First-principles data

Compound & System & Functional & Remark & Thermodynamic energy threshold E_thr at 0 K [eV] \\
\hline
dissociative attachment of a free electron to CF3Br (gas phase, products CF2Br⁻ and F) & - & CCSD(T)//ωB97X-D3(BJ) & not checked against measurements & 2.90 \\
gas-phase DEA reaction WClBr3 + e⁻ → WBr3 + Cl⁻ & - & ωB97M-V//ωB97X-D3(BJ) & not checked against measurements & 0.26 \\
the gas-phase dissociative ionization e⁻ + SnH2(SiH3) → SnH(SiH3) + H⁺ + 2 e⁻ & - & r²SCAN-D4//ωB97X-D3(BJ) & not checked against measurements & 15.86 \\
dissociative ionization of gaseous NSi2H6 by electron impact to give SiH3N + SiH3⁺ + 2 e⁻ & parent molecule: disilylaminyl radical & PBE0-D3(BJ)//ωB97X-D3(BJ) & not checked against measurements & 12.16 \\
gas-phase dissociative electron attachment e⁻ + SnH2Et → SnHEt + H⁻ & - & PBE0-D3(BJ)//ωB97X-D3(BJ) & not checked against measurements & 1.43 \\
Br⁻ + FeOBr⁺ ion-pair channel of gas-phase FeOBr2 under electron impact & - & r²SCAN-D4//ωB97X-D3(BJ) & not checked against measurements & 8.73 \\
gas-phase dissociative ionization e⁻ + Ir(EtCp)(C2H4)2 → Ir(C2H4)2⁺ + EtCp + 2 e⁻ & - & r²SCAN-D4//ωB97X-D3(BJ) & not checked against measurements; a ground state's spin is unsure & 11.06 \\
gas-phase dissociative ionization e⁻ + Mo(NtBu)Br2 → Mo(NtBu)Br⁺ + Br + 2 e⁻ & - & B2GP-PLYP-D3(BJ)//ωB97X-D3(BJ) & not checked against measurements; spin-contaminated & 11.00 \\
gas-phase DEA reaction CFBr3 + e⁻ → CFBr2 + Br⁻ & - & B2GP-PLYP-D3(BJ)//ωB97X-D3(BJ) & not checked against measurements & -0.78 \\
dipolar dissociation (DD) channel e⁻ + TaO(OH)2 → [OH]⁻ + [TaO(OH)]⁺ + e⁻ (gas phase) & - & CCSD(T)//ωB97X-D3(BJ) & not checked against measurements & 11.32 \\
gas-phase dissociative ionization e⁻ + SiH2(vinyl) → SiH(vinyl) + H⁺ + 2 e⁻ & - & ωB97M-V//ωB97X-D3(BJ) & not checked against measurements & 16.15 \\
gas-phase ion-pair formation e⁻ + InF3(SMe2) → InF2(SMe2)⁺ + F⁻ + e⁻ & - & PBE0-D3(BJ)//ωB97X-D3(BJ) & not checked against measurements & 8.55 \\
the gas-phase ion-pair formation e⁻ + BHEt → BEt⁺ (rearranged) + H⁻ + e⁻ & - & r²SCAN-D4//ωB97X-D3(BJ) & not checked against measurements & 10.83 \\
gas-phase DEA pathway of AlCl2(NH2) with AlCl2⁻ as the ionic fragment and NH2 as the neutral fragment & - & B2GP-PLYP-D3(BJ)//ωB97X-D3(BJ) & not checked against measurements & 2.29 \\
gas-phase dissociative ionization e⁻ + Mg(OMe) → Mg + OCH3⁺ (rearranged) + 2 e⁻ & - & r²SCAN-D4//ωB97X-D3(BJ) & not checked against measurements & 10.01 \\
gas-phase negative-ion formation process AuBr + e⁻ → Br⁻ + Au & - & PBE0-D3(BJ)//ωB97X-D3(BJ) & not checked against measurements & -0.66 \\